- arsenic vacancy (V_As) close to the interface of gallium-terminated GaAs(001) with HfO2, site 1.8 Å inside GaAs from interface 1, where the upper (001) face of GaAs, terminated by cations, meets HfO2, with 4 Ga nearest neighbours: HSE06 (remark: one site in one model; this method missed its lab check) isotropic Ga-69 hyperfine coupling of the atom with the most spin (charge state 0) 2252.3 MHz
- non-crystalline Ga-Zn oxide of metal composition Ga:Zn = 5:1, Ga atom (neighbours O at 1.77, 1.85, 1.89 and 1.94 Å; nearest metal Ga at 2.79 Å; 2.57 Å from the defect) at an O vacancy (charge +2; the missing O was bonded to 3 Ga; nearest metals Ga at 1.6 Å, Ga at 2.2 Å, Ga at 2.6 Å, Ga at 3.3 Å and Ga at 3.4 Å): HSE06 on r²SCAN geometries (remark: such values missed their lab check; a learned potential made the glass; includes a lasting rearrangement of the glass; the sign means little, as η is near 1) quadrupole coupling C_Q of ⁷¹Ga 25.9 MHz, field-gradient asymmetry η 0.95
- surface-fluorinated monoclinic ZrO2(-111) (F coverage: 18.0 atoms/nm²), reaction ZrH3* + F* + SiH4(g) → ZrH4* + SiH3F(g) at a top Zr atom (originally bonded to 6 F; already out on the surface, 6.4 Å from its lattice site), restructured surface, 1.33 nm² supercell: ωB97M-V//r²SCAN+rVV10 (remark: not checked against measurements; includes a rearrangement of the surface; the surface has many rebuilt forms, and lower ones may exist; the surface is metastable, as it has a lower form) reaction energy of the ligand's uptake 0.88 eV
- near-interface Si dangling bond (back bonds: 2 Si, 1 O) in Al2O3 on Si(001), 0.6 Å into the Si from interface 2, the lower (001) face of Si against Al2O3, total charge 0, reaction: Si-H + H′2 → Si-H′ + HH′: HISS + transition-state theory with a kT/h prefactor (remark: one path at one site in one model; the same calculation in HSE06 missed its lab check) log10 of the zero-point-corrected forward rate per second (at 125 °C) -14.8, log10 of the zero-point-corrected forward rate per second (at 400 °C) -3.2, log10 of the zero-point-corrected reverse rate per second (at 125 °C) -14.7, log10 of the zero-point-corrected reverse rate per second (at 400 °C) -3.2
- non-crystalline Ga-Zn oxide of metal composition Ga:Zn = 2:1, Ga atom (neighbours O at 1.83, 1.84, 1.91, 1.92 and 2.32 Å; nearest metal Zn at 3.08 Å; 4.8 Å from the defect) at an O vacancy holding one H (charge 0; as H on metal; the missing O was bonded to 2 Ga and 2 Zn; nearest metals Zn at 1.9 Å, Ga at 2.0 Å, Zn at 2.4 Å, Ga at 2.4 Å and Zn at 3.4 Å): HSE06 on r²SCAN geometries (remark: not checked against measurements; a learned potential made the glass; it may ionize in a larger cell; this method's Ga and In couplings were 30 to 70% too small in two measured radicals; the isotropic part lacks core polarization; this form is never the stable one in HSE06) isotropic ⁶⁹Ga hyperfine coupling 122 MHz, principal ⁶⁹Ga hyperfine value (smallest in size) 118 MHz, principal ⁶⁹Ga hyperfine value (middle in size) 118 MHz, principal ⁶⁹Ga hyperfine value (largest in size) 129 MHz
- Co(EtCp)2 adsorbed on Si-terminated CoSi2(111) precovered with 4.0 CH3 per nm², 1.49 nm² cell: rev-vdW-DF2 (remark: this method missed its lab check on clean surfaces; includes a transfer of charge that depends on the cell, and is probably overstated) adsorption energy (negative if bound) -1.26 eV, change in adsorption energy from the clean surface (positive if weaker) 0.59 eV
- a regular Si-O bond near the interface of HfO2/SiO2 on Si(110), 1.0 Å into the amorphous SiO2 from interface 1, the upper (110) face of Si against SiO2, total charge 0, reaction: among the atoms of Si-O + H2, a step that breaks H-H and forms O-H and Si-H: r2SCAN (remark: one path at one site in one model; a more direct path may be much lower; may include a change elsewhere in the stack; the reactants have a lower arrangement; only H's modes are counted, with one too many at the saddle; not checked against measurements) zero-point correction to the forward barrier (with hydrogen) 0.083 eV, zero-point correction to the forward barrier (with deuterium) 0.059 eV, zero-point correction to the reverse barrier (with hydrogen) -0.045 eV, zero-point correction to the reverse barrier (with deuterium) -0.032 eV, zero-point correction to the reaction energy (with hydrogen) 0.127 eV, zero-point correction to the reaction energy (with deuterium) 0.090 eV
- HfSiO4 in I41/amd, F on O's site next to Si on Hf's site, charge -1: r2SCAN (remark: such values missed their lab check) initial-state O 1s binding-energy shift from the perfect crystal (one atom 2.4 Å from the defect's centre, the lower in value of 2 sorts there) -0.93 eV, initial-state O 1s binding-energy shift from the perfect crystal (one atom 2.4 Å from the defect's centre, the higher in value of 2 sorts there) -0.22 eV, initial-state O 1s binding-energy shift from the perfect crystal (one atom 2.5 Å from the defect's centre) -1.01 eV, initial-state O 1s binding-energy shift from the perfect crystal (one atom 2.6 Å from the defect's centre, the lower in value of 2 sorts there) -1.46 eV, initial-state O 1s binding-energy shift from the perfect crystal (one atom 2.6 Å from the defect's centre, the higher in value of 2 sorts there) -1.30 eV, initial-state O 1s binding-energy shift from the perfect crystal (one atom 3.0 Å from the defect's centre) -0.02 eV
- hydroxylated α-Al2O3(0001), with 15.3 bridging OH per nm², reaction O-Si(SiCl3)Cl2* + H2O → O-Si(SiCl3)Cl(OH)* + HCl (co-reactant's ligand exchange; following O-H* + Si2Cl6 → O-Si(SiCl3)Cl2* + HCl; the grafted Si is bonded to one O and two OH of the surface; SiCl3 = trichlorosilyl), 1.37 nm² cell: r²SCAN+rVV10 (remark: not checked against measurements) adsorption energy before reaction (negative if bound) -0.79 eV, reaction energy (from the separated reactants to the separated products) -0.09 eV, reaction energy (from the separated reactants to the separated products, at the best site found) -0.21 eV, reaction energy (from the separated reactants to the adsorbed products, before desorption) -0.53 eV, desorption energy of the gaseous product 0.44 eV
- atomic F adsorbed on Al/Rh-terminated RhAl(110) precovered with 3.0 Cl per nm², 1.01 nm² cell: rev-vdW-DF2 shortest bond from adsorbate F to surface Al 1.71 Å
- SiH3SiH2SiH2 on Si-terminated NiSi2(111) with 1.7 preadsorbed PF3 per nm², cell cross-section 1.15 nm^2: rev-vdW-DF2 (remark: an adsorbed state may be short-lived) shortest bond from adsorbate Si to surface Si 2.35 Å, longest Si-H bond length within the adsorbate 1.50 Å, Si-Si bond length within the adsorbate 2.35 Å
- InAlP2:S (space group P-4m2) with S substituting 3.12% of P, [S_P] = 6.8×10²⁰ cm⁻³, ordered alloy, periodic dopants in charge state q = 0, undoped lattice parameters from r2SCAN, w/o SOC: LAK on r²SCAN geometries (remark: the same calculation in HSE06 missed its lab check; the sampled k-points may miss some valleys) optical effective mass (undoped host with as many electrons in jellium) 0.463 m_e, unscreened plasma energy (undoped host with as many electrons in jellium) 1.42 eV
- 2H-MoSe2, potassium dopant on a molybdenum site (K_Mo): r²SCAN+rVV10 with HSE06 band edges zero phonon line (hole capture at charge -2) 0.87 eV, relaxation energy (hole capture at charge -2) 0.04 eV, emission width at 300 K (hole capture at charge -2) 0.11 eV
- zinc-blende BN, manganese dopant on a boron site (Mn_B), charge +2, spin 1, about Td symmetry, nucleus: B with 4 N at 1.56 to 1.57 Å, 3.63 Å from the atom with the most spin, mean of 6 alike: r²SCAN on HSE06 geometries (remark: in a test radical the isotropic part was over 25% off the all-electron value) isotropic ¹¹B hyperfine coupling a 0.28 MHz, axial ¹¹B hyperfine coupling b (A∥ = a + 2b) 0.60 MHz
- bare W(110), C atom (in C5H5; bonded to H and 2 C, and to W of the surface; C-C 1.47 to 1.48 Å, C-surface W 2.36 Å; one of 2 alike) of the adsorbed product of the step CoCp2 → Co(C5H5)* + C5H5*, coverage 0.88 per nm²: PBEsol ΔSCF on r²SCAN+rVV10 geometries (remark: its lab check passed, but had no case like this; the product may have lower forms) core-level C 1s binding energy (from the Fermi level, calibrated to one measured line) 284.36 eV
- one Rh-for-Si substitution 3.2 Å deep in Mo3Si(110) with Si termination: BEEF-vdW on rescaled rev-vdW-DF2 geometries (remark: the same calculation in rev-vdW-DF2 missed its lab check on pure metals) substitution energy (Rh taken from solid Rh, Si returned to solid Si) 1.27 eV
- an NbOI2-type monolayer of TiOI2, relaxed from a polar start: PBEsol with spin-orbit coupling (remark: not checked against measurements; rough, as the gap is nearly or fully closed) valence band maximum relative to the vacuum above (at 0.09 of the way from Γ to Y) -5.114 eV, conduction band minimum relative to the vacuum above (at 0.19 of the way from Γ to X) -5.038 eV
- 5-fold site of α-AlF3(01-12), ligand transfer F* + SiCl(CH3)3 → Cl* + SiF(CH3)3, which hands Cl to a top Al atom (originally bonded to 5 F), 1.92 nm^2 surface supercell: rev-vdW-DF2//r²SCAN+rVV10 (remark: not checked against measurements) energy of the most strongly bound state found (relative to the separated reactants) -1.61 eV
- polar orthorhombic (Pca21) Hf0.5Zr0.5O2 with Mg on 6.25% of the cation sites and compensating vacancies on 3.12% of the O sites, (111) layer biaxially strained by -2%, one Hf15Zr15Mg2O62 quasirandom cell, no configurational averaging: r²SCAN+rVV10 (remark: not checked against measurements) lattice constant a 5.188 Å, lattice constant b 5.020 Å, lattice constant c 5.038 Å
- initially bare Ru(0001), after adsorbing 7.9 I per nm², 0.76 nm² cell: rev-vdW-DF2//r²SCAN+rVV10 (remark: r2SCAN+rVV10 missed its lab check on level shifts) work function 4.45 eV, change in work function from the unmodified surface -0.78 eV
- GaS, 4 layers, AbbA CaaC BccB CbbC stacking order, stacking listed bottom to top, anions in uppercase: LDA (remark: not checked against measurements) mean electrostatic potential at layer 2's atoms minus layer 1's (from the bottom) 29.3 mV, mean electrostatic potential at layer 3's atoms minus layer 2's (from the bottom) 24.0 mV, mean electrostatic potential at layer 4's atoms minus layer 3's (from the bottom) -6.2 mV
- EtOH adsorbed on hydroxylated monoclinic ZrO2(-111), with 2.3 terminal OH, 2.3 bridging OH and 2.3 H2O per nm², non-dissociative adsorption, θ = 0.75 nm⁻²: rev-vdW-DF2//r²SCAN+rVV10 (remark: not checked against measurements) adsorption energy (negative if bound) -1.05 eV
- a Ge dangling bond (backed by two Si and one Ge) with N in place of the Ge near the interface of SiO2 on relaxed Si0.5Ge0.5(001), 1.4 Å into the Si0.5Ge0.5 from interface 1: HISS (remark: one site in one model; one charge is only metastable; the same calculation in HSE06 missed its lab check) transition level above valence band of Si0.5Ge0.5 (0/-1) 1.39 eV, transition level above valence band of Si0.5Ge0.5 (-1/-2) 1.45 eV
- reactant-side complex (gas-phase ligand exchange, YCl3 + SiH(CH3)3 → YHCl2 + SiCl(CH3)3), singlet spin state: ωB97X-D3(BJ) Si-Cl distance (bond that the reaction forms) 3.82 Å, Si-Cl Mayer bond order (bond that the reaction forms) 0.00
- cubic SrTiO3 in Pm-3m, interstitial Li, with the pure elements as reservoirs: HSE06 (remark: a lower state may be missing; not checked against measurements) formation energy with Fermi level in mid gap -0.76 eV, most stable charge with Fermi level in mid gap 1 e, formation energy with Fermi level at valence band top (charge +1) -2.42 eV
- pristine β-Ga2O3(010), surface O atom (bonded to H and 2 Ga; 0.1 Å below the adsorbate-free surface's top heavy atom) beside the adsorbed product of the step H2 → H* + H* (H2 dissociates at a bond to H), adsorbed at an areal density of 0.73/nm²: r²SCAN+rVV10 (remark: the surface is metastable, as it has a lower form; the product may have lower forms) bond length O-H 0.96 Å, shortest bond length O-Ga 1.93 Å, longest bond length O-Ga 1.95 Å
- interstitial H near the Al2O3/In0.5Ga0.5As(110) interface, 0.1 Å into the amorphous Al2O3 from interface 2, the lower (110) face of In0.5Ga0.5As against Al2O3, bonded to 1 As at charge +1, bonded to 1 As at charge -1, Fermi level at the VBM of In0.5Ga0.5As, against H2 molecules: HISS (remark: one site in one model; not checked against measurements) formation energy (charge +1) -0.68 eV, formation energy (charge 0) 0.93 eV
- GaAlSb2 in P-4m2, interstitial Pt, an ordered alloy, in the growth that favours it most, with chemical potentials relative to the elements of -1.91 eV for Pt: r²SCAN+rVV10 with HSE06 band edges (remark: a lower state may be missing; not checked against measurements) formation energy with Fermi level at valence band top (charge 0) 2.67 eV, formation energy with Fermi level at valence band top (charge -1) 4.14 eV, formation energy with Fermi level at valence band top (charge -2) 5.30 eV, formation energy with Fermi level in mid gap 2.67 eV
- Ge4Se3S in P-1, H on S's site, an ordered alloy: r²SCAN+rVV10 with HSE06 band edges (remark: a further charge may be stable; this method missed its lab check) highest stable charge 1 e, lowest stable charge -1 e
- the reaction N2H4* → NH2NH* + H* on Ir(111) precovered with 1.9 hfac per nm², 1.61 nm² cell, hfac: hexafluoroacetylacetonate: harmonic transition-state theory on optB88-vdW//rev-vdW-DF2 (remark: the same calculation in rev-vdW-DF2 missed its lab check on clean surfaces' barriers; the barrier may be too high, as the path starts above the reactants' lowest state) log10 of the forward rate constant in s⁻¹ (200 °C) 2.7, log10 of the forward rate constant in s⁻¹ (300 °C) 4.6, log10 of the forward rate constant in s⁻¹ (400 °C) 5.9, log10 of the backward rate constant in s⁻¹ (300 °C, per site at unit coverages) 4.2
- ZrAl in Cmcm, interstitial N next to a vacancy of Zr, in a hole beside the vacant site: RPBE (remark: not checked against measurements) formation energy relative to that of another arrangement of the same pair -0.46 eV, formation energy relative to that of N's most stable site (extreme Zr-rich limit, where a native defect costs no energy) 3.06 eV, formation energy relative to that of N's most stable site (extreme Al-rich limit, where a native defect costs no energy) 1.87 eV, formation energy relative to that of N's most stable site (chemical potentials midway between their two extremes) 2.46 eV
- non-crystalline In-Ga oxide of metal composition In:Ga = 2:1, O atom (bonded to 2 In and 1 Ga; 3.53 Å from the defect) at interstitial H (charge -1; as H on metal; nearest metals Ga at 1.7 Å, In at 1.9 Å, Ga at 3.0 Å, In at 3.2 Å and In at 3.4 Å): r2SCAN (remark: not checked against measurements; a learned potential made the glass; the structure isn't a minimum in HSE06; usually not the lowest form at this charge; without the cell's charged background, about 0.2 eV higher per unit of positive charge; with the core hole its sign may differ) initial-state O 1s binding-energy shift (relative to its element's mean in the defect-free film) -0.31 eV, initial-state O 1s binding-energy shift (relative to the same atom without the defect) -0.20 eV